double perovskite Cs2BiInBr6 (Fm-3m)
functional: r2SCAN
net magnetic moment μ: 0.00 Bohr magnetons per atom

Li<sub>2</sub>CrO<sub>3</sub> (No. 13)
functional: r²SCAN+U
net magnetic moment μ: 0.00 Bohr magnetons per atom

Fe<sub>7</sub>Al (No. 229)
functional: r2SCAN
net magnetic moment μ: 2.24 Bohr magnetons per atom

Hg<sub>2</sub>NiPdS<sub>4</sub> (No. 15)
functional: r²SCAN+rVV10
net magnetic moment μ: 0.00 Bohr magnetons per atom

NbON (No. 109)
functional: r2SCAN
net magnetic moment μ: 0.00 Bohr magnetons per atom

Ag2CO3 (P1)
functional: r²SCAN+D4
net magnetic moment μ: 0.00 Bohr magnetons per atom

Cd<sub>2</sub>Al<sub>2</sub>Te<sub>5</sub> (No. 5)
functional: r2SCAN
net magnetic moment μ: 0.00 Bohr magnetons per atom

TaBrCl<sub>4</sub> (No. 59)
functional: r²SCAN+rVV10
net magnetic moment μ: 0.00 Bohr magnetons per atom

Ba<sub>3</sub>Lu<sub>2</sub>O<sub>6</sub> (No. 139)
functional: r2SCAN
net magnetic moment μ: 0.00 Bohr magnetons per atom

Ba<sub>4</sub>ZnTiOs<sub>2</sub>O<sub>12</sub> (No. 166)
functional: r²SCAN+U
net magnetic moment μ: 0.00 Bohr magnetons per atom

LaIrCuGe<sub>2</sub> (No. 129)
functional: PBE
net magnetic moment μ: 0.00 Bohr magnetons per atom

Sr<sub>4</sub>Mn<sub>4</sub>O<sub>11</sub> (No. 8)
functional: r²SCAN+U
net magnetic moment μ: 0.00 Bohr magnetons per atom

LiCaYF<sub>6</sub> (No. 174)
functional: r2SCAN
net magnetic moment μ: 0.00 Bohr magnetons per atom

Ba2YTaO6 (I4/m)
functional: r²SCANh
net magnetic moment μ: 0.00 Bohr magnetons per atom

MgFe<sub>2</sub>CrO<sub>6</sub> (No. 46)
functional: r2SCAN
remark: the magnetic order is undecided
net magnetic moment μ: 0.00 Bohr magnetons per atom

Ba2LaCuSe4 (Cmc21)
functional: r²SCAN+rVV10
net magnetic moment μ: 0.00 Bohr magnetons per atom